Simulation summary

We ran hybrid DFT (HSE06) on chalcopyrite ZnSnN2 (I-42d) (+1% biaxial strain in the (001) plane) and found that its strain component in the direction normal to (001) is -1.175 %.
We ran hybrid DFT (HSE06) on AlB$_{2}$N$_{3}$ (No. 115) (biaxially strained by +1% in the (001) plane) and found that its strain component in the direction normal to (001) is -0.546 %.
When Ca$_{4}$Pt$_{2}$FeNiN$_{2}$ (No. 139) (biaxially strained by +0.8% in the (001) plane) is calculated with DFT (r2SCAN), the strain component in the direction normal to (001) is -0.259 %.
We ran DFT (r2SCAN) on Al$_{3}$AsSb$_{2}$ (No. 119) (biaxially strained by -3.6% in the (001) plane) and found that its strain component in the direction normal to (001) is 3.350 %.
We ran hybrid DFT (HSE06) on the rubidium manganese iodide Rb$_{2}$MnI$_{4}$ (No. 139) (biaxially strained by -1.5% in the (001) plane) and found that its strain component in the direction normal to (001) is 1.099 %.
We ran DFT (r2SCAN) on Al$_{2}$BAs$_{3}$ (No. 119) (biaxially strained by -1.5% in the (001) plane) and found that its strain component in the direction normal to (001) is 1.071 %.
When the barium strontium ruthenium oxide Ba$_{2}$SrRuO$_{6}$ (No. 87) (biaxially strained by -1.5% in the (001) plane) is calculated with DFT (r2SCAN) (remark: not the ground state), the strain component in the direction normal to (001) is 1.153 %.
We ran DFT (r2SCAN) on the strontium copper zinc oxide Sr$_{2}$CuZnO$_{4}$ (No. 123) (biaxially strained by +2% in the (001) plane) and found that its strain component in the direction normal to (001) is -0.976 %.
We ran DFT (r2SCAN) on Na$_{3}$H$_{2}$At (No. 139) (biaxially strained by -2% in the (001) plane) and found that its strain component in the direction normal to (001) is 0.700 %.
When the silver aluminum selenide AgAlSe$_{2}$ (No. 115) (biaxially strained by -1.2% in the (001) plane) is calculated with DFT (r2SCAN), the strain component in the direction normal to (001) is 1.417 %.
When MgMnCo2 (P4/mmm) (-1.5% biaxial strain in the (001) plane) is calculated with DFT (r2SCAN), the strain component in the direction normal to (001) is 1.522 %.
We ran DFT (r2SCAN) on the barium strontium copper oxide BaSrCu$_{3}$O$_{5}$ (No. 38) (biaxially strained by -3% in the (001) plane) and found that its strain component in the direction normal to (001) is 7.497 %.
When the yttrium tantalum arsenide YTaAs (No. 139) (biaxially strained by +1.5% in the (001) plane) is calculated with DFT (r2SCAN), the strain component in the direction normal to (001) is -0.928 %.
When HfTaIn$_{4}$ intermetallic (No. 123) (biaxially strained by -2% in the (001) plane) is calculated with DFT (r2SCAN), the strain component in the direction normal to (001) is 0.975 %.
When the potassium copper chloride KCuCl$_{2}$ (No. 122) (biaxially strained by +1.5% in the (001) plane) is calculated with DFT (r2SCAN), the strain component in the direction normal to (001) is -2.083 %.
When Al$_{4}$PAs$_{3}$ (No. 115) (biaxially strained by +1% in the (001) plane) is calculated with DFT (r2SCAN), the strain component in the direction normal to (001) is -0.971 %.
When the titanium zinc silicide TiZn$_{2}$Si (No. 123) (biaxially strained by +2% in the (001) plane) is calculated with DFT (r2SCAN), the strain component in the direction normal to (001) is -1.198 %.
When tetragonal BaWO$_{4}$ (biaxially strained by -2% in the (001) plane) is calculated with DFT (r2SCAN), the strain component in the direction normal to (001) is 2.151 %.
When Ba$_{2}$MnZn$_{2}$As$_{2}$O$_{2}$ (No. 139) (biaxially strained by +1% in the (001) plane) is calculated with DFT (r2SCAN), the strain component in the direction normal to (001) is -0.992 %.
When TaVTi$_{4}$Ga$_{2}$ intermetallic (No. 139) (biaxially strained by -2% in the (001) plane) is calculated with DFT (r2SCAN), the strain component in the direction normal to (001) is 4.290 %.
When the scandium aluminum nitride ScAlN$_{2}$ (No. 115) (biaxially strained by +1% in the (001) plane) is calculated with DFT (r2SCAN), the strain component in the direction normal to (001) is -1.275 %.
When rutile HfO2 (P42/mnm) (+2% biaxial strain in the (001) plane) is calculated with DFT (r2SCAN), the strain component in the direction normal to (001) is -1.171 %.
When Hf$_{3}$TiPd$_{2}$ intermetallic (No. 99) (biaxially strained by -2.4% in the (001) plane) is calculated with DFT (r2SCAN), the strain component in the direction normal to (001) is 4.104 %.
When AlB4N5 (I-4m2) (-1.5% biaxial strain in the (001) plane) is calculated with DFT (r2SCAN), the strain component in the direction normal to (001) is 0.715 %.
We ran DFT (r2SCAN) on MgYScPt$_{2}$ intermetallic (No. 119) (biaxially strained by +0.5% in the (001) plane) and found that its strain component in the direction normal to (001) is -0.442 %.
We ran DFT (r2SCAN) on K$_{2}$TeBr$_{4}$I$_{2}$ (No. 87) (biaxially strained by +1.5% in the (001) plane) and found that its strain component in the direction normal to (001) is -1.260 %.
We ran DFT (r2SCAN) on Mg2CdZnO4 (P-4m2) (+3% biaxial strain in the (001) plane) and found that its strain component in the direction normal to (001) is -4.967 %.
We ran DFT (r2SCAN) on IrIn$_{6}$ intermetallic (No. 123) (biaxially strained by -3% in the (001) plane) and found that its strain component in the direction normal to (001) is 3.833 %.
We ran DFT (r2SCAN) on the magnesium zinc oxide MgZnO$_{2}$ (No. 115) (biaxially strained by -3% in the (001) plane) and found that its strain component in the direction normal to (001) is 4.250 %.
We ran hybrid DFT (HSE06) on the potassium mercury tin selenide K$_{2}$HgSnSe$_{4}$ (No. 121) (biaxially strained by -3% in the (001) plane) and found that its strain component in the direction normal to (001) is 0.726 %.
We ran r2SCAN+rVV10 on SnGe3SeTe3 (Pm) (-1.5% biaxial strain in the (001) plane) and found that its strain component in the direction normal to (001) is 0.595 %.
We ran hybrid DFT (HSE06) on the silver bismuth fluoride AgBiF$_{4}$ (No. 141) (biaxially strained by +2.4% in the (001) plane) and found that its strain component in the direction normal to (001) is -1.864 %.